| formula | space group | case | method | E_vac − E_VBM [eV] |
|---|---|---|---|---|
| vanadium(III) oxychloride (VOCl) | Pmmn, No. 59 | (001) slab, terminated by Cl over V, from the bulk band edges | DFT-HSE06 | 7.45 |
| Ba₂InTe₅Y(010) surface | Cmc2₁, No. 36 | terminated by Te over Te, from the bulk band edges | DFT-HSE06 | 5.78 |
| Se₉Ti₂(10-1) surface | P-1, No. 2 | terminated by Se over Se and Se, from the bulk band edges | DFT-HSE06 | 5.63 |
| B₉MgN(10-11) surface | R-3m, No. 166 | terminated by 3 B over B, from the bulk band edges | DFT-r2SCAN | 5.20 |
| Nb₂O₁₂Y₅(11-2) surface | C2/m, No. 12 | terminated by O over NbO₄, O and 2 Y, from the bulk band edges | DFT-r2SCAN | 3.73 |
| MgSb₄Te₇(0001) surface | P-3m1, No. 164 | terminated by Te over Sb, Te and Sb, from the bulk band edges | r²SCAN+rVV10 | 4.64 |
| YWB4 | Pbam | (211) surface, ending in YWB4 over YWB4, from the bulk band edges | DFT-r2SCAN | 4.28 |
| GeP₄SiZn₂(110) surface | I-4, No. 82 | terminated by ZnGeP₂ over ZnSiP₂, from the bulk band edges | DFT-r2SCAN | 5.52 |
| Ruddlesden–Popper Ba₃O₇Sn₂(001) surface | - | terminated by O over Ba, from the bulk band edges | DFT-r2SCAN | 4.04 |
| lanarkite-type dilead molybdate(11-1) surface | - | terminated by Pb over O, from the bulk band edges | DFT-r2SCAN | 5.16 |
| La₃N₁₁Si₆(111) surface | P4bm, No. 100 | terminated by half a layer of N over La, from the bulk band edges | DFT-r2SCAN | 5.64 |
| GaNO₂Zn₂(110) surface | Cmc2₁, No. 36 | terminated by ZnGaON over ZnGaON, from the bulk band edges | DFT-HSE06 | 6.84 |